Computed values

Task: estimate the GGA-PBEsol result for fluorine atoms randomly occupying rhodium lattice sites in Rh (Fm-3m) (concentration of 5.8 per 100 host sites) (remark: many defects may have changed form on relaxing).
Answer: shortest F–F distance 2.29 Å, minimum interatomic distance r<sub>min</sub> for F-Rh pairs 2.01 Å and shortest Rh–Rh distance 2.51 Å